ruthenium (Ru) (P6$_{3}$/mmc, hexagonal), pair of oxygen interstitials, 96-atom host supercell; r²SCAN (remark: not checked against measurements; the interaction reaches far, so further shells and periodic images may matter; only an order of magnitude, with no vibrational entropy); base-10 logarithm of the mass-action constant for pair formation at 100 °C (dilute solution, concentrations per host atom): 5.9; base-10 logarithm of the mass-action constant for pair formation at 400 °C (dilute solution, concentrations per host atom): 3.2
Mo (Im-3m), Ti-O pair (Ti on Mo's site and interstitial O), 108-site supercell; PBEsol on rescaled r2SCAN geometries (remark: not checked against measurements; only an order of magnitude, with no vibrational entropy); base-10 logarithm of the mass-action constant for pair formation at 100 °C (dilute solution, concentrations per host atom): 11.4; base-10 logarithm of the mass-action constant for pair formation at 400 °C (dilute solution, concentrations per host atom): 6.5
copper (Cu) (Fm$\bar{3}$m, cubic), Ru_Cu–Cl_Cu defect pair, 108-atom host supercell; r²SCAN (remark: not checked against measurements; the interaction reaches far, so further shells and periodic images may matter; only an order of magnitude, with no vibrational entropy); base-10 logarithm of the mass-action constant for pair formation at 100 °C (dilute solution, concentrations per host atom): 2.4; base-10 logarithm of the mass-action constant for pair formation at 400 °C (dilute solution, concentrations per host atom): 2.0
Al (Fm-3m), Cu-S pair (Cu on Al's site and S off-centre on a vacant Al site), 108-site supercell; PBEsol on rescaled r2SCAN geometries (remark: not checked against measurements; takes r2SCAN's k-mesh correction, which is too large for this functional; may include binding to the vacancy beside S; may not be converged with the k-mesh; only an order of magnitude, with no vibrational entropy); base-10 logarithm of the mass-action constant for pair formation at 100 °C (dilute solution, concentrations per host atom): 2.2; base-10 logarithm of the mass-action constant for pair formation at 400 °C (dilute solution, concentrations per host atom): 1.7
Rh (Fm-3m), Al-O pair (Al on Rh's site and interstitial O), 108-site supercell; r²SCAN (remark: not checked against measurements; the interaction reaches far, so further shells and periodic images may matter; only an order of magnitude, with no vibrational entropy); base-10 logarithm of the mass-action constant for pair formation at 100 °C (dilute solution, concentrations per host atom): 12.2; base-10 logarithm of the mass-action constant for pair formation at 400 °C (dilute solution, concentrations per host atom): 7.0
iridium (Ir) (Fm$\bar{3}$m, cubic), interstitial-interstitial C–N complex, 108-atom host supercell; r²SCAN (remark: not checked against measurements; may not be converged with the cell's size; only an order of magnitude, with no vibrational entropy); base-10 logarithm of the mass-action constant for pair formation at 100 °C (dilute solution, concentrations per host atom): 1.8; base-10 logarithm of the mass-action constant for pair formation at 400 °C (dilute solution, concentrations per host atom): 1.5